Simulation summary

Formula & Symmetry & System & experiment & Theory & Remark & Result \\
\hline
MgO (magnesium oxide) & Fm$\bar{3}$m, #225 & Ar$_\text{i}$ & - & DD-RSH-CAM & the carriers may be the host's own; a lower state may be missing; the host's gap may be too wide; the guest may have taken a host atom's site; this method missed its lab check & (+2/0) level relative to the valence band maximum 4.58 eV; (+2/0) level's depth below the conduction band minimum 3.94 eV \\
excess Pb atom in non-crystalline Al$_2$O$_3$ & - & averaged over cells with only the lowest-energy site of each counted & - & PBEsol on r²SCAN geometries & not checked against measurements; a learned potential made the glass; charge or spin leaves the guest in some cells; this method may prefer other sites & (+2/0) level relative to the valence band maximum 2.52 eV \\
single Y adatom on a freestanding 1T-SnS$_2$ monolayer & - & - & - & r²SCAN+rVV10 & such values missed their lab check & (+2/+1) level relative to the valence band maximum -0.09 eV; (+2/+1) level's depth below the conduction band minimum 2.04 eV; CTL (+2/+1) w.r.t. vacuum -7.20 eV \\
monoclinic HfO2 & P21/c & Se on O's site, on the O site with 3 Hf neighbours at a mean 2.08 Å, net spin 1 μB at charge +3 and 0 μB at charge +2 & - & HISS & it has rearranged away from the named sites; one charge is never the lowest (negative U); this method missed its lab check & (+3/+2) level relative to the valence band maximum 1.67 eV; (+3/+2) level's depth below the conduction band minimum 4.90 eV \\
diamond cubic silicon & Fd$\bar{3}$m, #227 & Zn$_\text{Si}$, total spin moment of 1 μB in the -1 charge state and 0 μB in the -2 charge state & Si (Fd-3m): defect level above the valence band = 0.31 eV (for Zn, double acceptor), defect level below the conduction band = 0.55 eV (for Zn, double acceptor, -/2-) & DD-r²SCAN & this level is far from its measurements & (−1/−2) level relative to the valence band maximum 0.63 eV; (−1/−2) level's depth below the conduction band minimum 0.52 eV \\
O_ad on free-standing ML h-BN & - & - & - & rev-vdW-DF2 & such values missed their lab check & (+1/0) level relative to the valence band maximum -1.83 eV; CTL (+1/0) w.r.t. vacuum -7.80 eV; (0/−1) level relative to the valence band maximum 2.49 eV; CTL (0/-1) w.r.t. vacuum -3.48 eV; (−1/−2) level relative to the valence band maximum 5.23 eV; CTL (-1/-2) w.r.t. vacuum -0.74 eV \\
α-quartz silica & P3$_2$21, #154 & Sc$_\text{Si}$ & - & r²SCAN with HSE06 band edges + a polaron self-interaction correction & less sure for a partly filled d or f shell; the host's gap may be too narrow; this method missed its lab check & (0/−1) level relative to the valence band maximum 2.54 eV; (0/−1) level's depth below the conduction band minimum 5.25 eV \\
N_O in amorphous Ga-Zn oxide (Ga:Zn = 1:5) & - & on a host O site, original nearest neighbours Ga (1.80 Å), Ga (1.82 Å) and Zn (1.96 Å) & - & DFT-HSE06 & a learned potential made the glass; not checked against measurements, and a related check on crystals missed; one site in one model; includes a lasting rearrangement of the glass & (+1/−1) level relative to the valence band maximum 1.40 eV \\
interstitial W inside the layer of free-standing Janus 2H-WSSe monolayer & - & - & - & DFT-HSE06 & the same atoms are lower as another defect; a charge between them is left out, and may be lower; such values missed their lab check & (0/−2) level relative to the valence band maximum 2.27 eV; (0/−2) level's depth below the conduction band minimum -0.03 eV; CTL (0/-2) w.r.t. vacuum -3.54 eV \\
As$_2$Se$_3$ (arsenic triselenide) & C2/m, #12 & C$_\text{i}$ & - & DFT-HSE06 & a lower state may be missing; this method missed its lab check & (+2/−2) level relative to the valence band maximum 0.50 eV; (+2/−2) level's depth below the conduction band minimum 0.52 eV \\
polar orthorhombic zirconia & - & Ce$_\text{Zr}$ & - & r²SCAN with HSE06 band edges & less sure for a partly filled d or f shell; the host's gap may be too narrow; not checked against measurements & (0/−1) level relative to the valence band maximum 3.69 eV; (0/−1) level's depth below the conduction band minimum 1.81 eV \\
4H-silicon carbide & - & La$_\text{C}$, 2b site, CN = 4 (Si), d$_{avg}$ = 1.88 Å & - & r²SCAN with HSE06 band edges & less sure for a partly filled d or f shell; an unsure finite-size correction; the host's gap may be too narrow; this method missed its lab check & (+4/+3) level relative to the valence band maximum 0.51 eV; (+4/+3) level's depth below the conduction band minimum 2.63 eV; (+3/+2) level relative to the valence band maximum 0.99 eV; (+3/+2) level's depth below the conduction band minimum 2.15 eV \\
α-silicon nitride & - & B$_\text{N}$, at the 2a Wyckoff position with 3 Si nearest neighbours, average distance 1.73 Å & - & DFT-HSE06 & the host's gap may be too narrow & (+1/0) level relative to the valence band maximum 0.53 eV; (+1/0) level's depth below the conduction band minimum 5.61 eV; (0/−1) level relative to the valence band maximum 4.02 eV; (0/−1) level's depth below the conduction band minimum 2.11 eV; (−1/−2) level relative to the valence band maximum 4.84 eV; (−1/−2) level's depth below the conduction band minimum 1.29 eV \\
nitrogen-on-oxygen substitutional defect in amorphous indium-gallium-zinc oxide (In:Ga:Zn molar ratio of 2:1:3) & - & where the host O had one 1.78 Å bond to Ga and two bonds to Zn of 1.88 and 1.97 Å & - & DFT-r2SCAN & a learned potential made the glass; not checked against measurements, and a related check on crystals missed; one site in one model & (+1/−1) level relative to the valence band maximum 0.97 eV \\
zinc blende aluminum phosphide & - & Cl$_\text{i}$ & - & G0W0 from r²SCAN + r²SCAN relaxation energies & a lower state may be missing; not converged with the cell's size; not checked against measurements & (+1/−1) level relative to the valence band maximum 1.65 eV \\
InGaZnO$_4$ (IGZO) & P2/m, #10 & Li$_\text{Zn}$-Zn$_\text{Ga}$ pair, cation-ordered structure, lowest-energy configuration for each charge state & - & HSEsol & its two charges lie on unlike sites or axes; one charge would lose its carrier to a band; not checked against measurements & (+1/0) level relative to the valence band maximum -0.08 eV; rate of change with pressure of E$_T$ − E$_V$ for the (+1/0) level 15 meV/GPa; d[E$_C$ − ε(+1/0)]/dP 7 meV/GPa \\
rutile TiO2 & P42/mnm & C on Ti's site & - & DD-RSH-CAM & - & (+4/0) level relative to the valence band maximum 1.25 eV; (+4/0) level's depth below the conduction band minimum 2.82 eV \\
ferroelectric LiNbO3 & R3c & Ru on Nb's site & - & r²SCAN with HSE06 band edges & less sure for a partly filled d or f shell; a charge may not be stable; the host's gap is unsure & (+3/+2) level relative to the valence band maximum 1.25 eV; (+3/+2) level's depth below the conduction band minimum 3.78 eV; (+2/+1) level relative to the valence band maximum 1.47 eV; (+2/+1) level's depth below the conduction band minimum 3.56 eV \\
alpha-Al2O3 & R-3c & interstitial Ir, net spin 0 μB at charge -1 and 1 μB at charge -2 & - & HISS & the same atoms are lower as another defect; this method missed its lab check & (−1/−2) level relative to the valence band maximum 7.80 eV; (−1/−2) level's depth below the conduction band minimum 1.65 eV \\
tungstenite (tungsten disulfide) & P6$_3$/mmc, #194 & Ag$_\text{i}$ & - & r²SCAN+rVV10 with HSE06 band edges & a lower state may be missing; less sure for a partly filled d or f shell; may be too deep; only probably shallow & (+1/0) level relative to the valence band maximum 1.49 eV; (+1/0) level's depth below the conduction band minimum 0.09 eV \\
wurtzite AlN & P63mc & interstitial W & - & DD-RSH-CAM & a lower state may be missing; the guest may have taken a host atom's site; spin-orbit coupling matters here, and is left out; less sure for a partly filled d or f shell; this method missed its lab check & (+5/+4) level relative to the valence band maximum 0.90 eV; (+5/+4) level's depth below the conduction band minimum 5.50 eV; (+4/+3) level relative to the valence band maximum 1.52 eV; (+4/+3) level's depth below the conduction band minimum 4.87 eV \\
Dy$_2$O$_3$ (dysprosium oxide) & Ia$\bar{3}$, #206 & S$_\text{O}$ & - & DFT-HSE06 & an unsure finite-size correction; the host's gap may be too narrow; 4f levels left out & (+6/+4) level relative to the valence band maximum 0.94 eV; (+6/+4) level's depth below the conduction band minimum 4.54 eV \\
Fe adatom on free-standing monolayer 2H-MoS$_2$ & - & - & - & r²SCAN+rVV10+SOC & such values missed their lab check & (0/−1) level relative to the valence band maximum 2.07 eV; (0/−1) level's depth below the conduction band minimum -0.34 eV; CTL (0/-1) w.r.t. vacuum -4.05 eV \\
N substitutional at the Te site of freestanding single-layer GaTe & - & - & - & dielectric-dependent range-separated hybrid r²SCAN & the defect holds the carrier little better than the perfect sheet does; a charge is only barely stable; such values missed their lab check & (+1/0) level relative to the valence band maximum 0.20 eV; (+1/0) level's depth below the conduction band minimum 2.63 eV; CTL (+1/0) w.r.t. vacuum -5.89 eV \\